Simulation summary

- magnesium lanthanum iridium germanide MgLaIr$_2$Ge$_2$ (space group P-3m1, no. 164), (10-10) surface, 11.2 Å thick: r2SCAN E$_{vac}$ − E$_F$ 4.49 eV
- BiNO$_4$ (space group Aem2, no. 39), atomically thin sheet, layer count 2: r2SCAN+D3(BJ)-ATM calculated direct band gap 3.439 eV
- intermetallic YPdGa$_2$ (space group Cmcm, no. 63), neutral yttrium-on-palladium antisite defect (Y$_\text{Pd}$), 32-atom simulation cell: mTASK near-Fermi-level density of states (DOS, window half-width ≈ 0.4 eV) 0.340 states/eV per atom
- SrPS4 (space group P-1): r2SCAN calculated direct band gap 2.735 eV